{"formula": "bare Co(0001) surface", "case": "surface Co atom (bonded to 9 Co, and to Cl of the adsorbate; level with the adsorbate-free surface's top heavy atom; one of 6 alike) beside reacted MoOCl4 (split into Cl2MoO (on Co) and 2 × Cl (on Co)), coverage = 1.19/nm2", "xc": "r2SCAN on r2SCAN+rVV10 geometries", "remark": "other products may be lower", "Co Bader charge (ground state) [e]": 0.13, "q_Bader(Co) with the core hole (hole charge included) [e]": 0.01, "ground-state spin moment on the cobalt atom [μB]": 1.85, "Co local spin moment in the core-ionized state [μB]": 0.51, "range (max − min) of Co 2p3/2 shifts over like atoms in the initial-state approximation [eV]": 0.09}